First-principles data

Formula, Symmetry, System, Theory, Calculated largest E_g near the Fermi energy [eV], Calculated E_gap (HOMO-LUMO) [eV]
tetragonal ordered Cd0.5Zn0.5I2, "P-4m2, tetragonal", "Cu dopant on a Zn site (CuZn), 1 in 4", DSH, 3.305, 0.000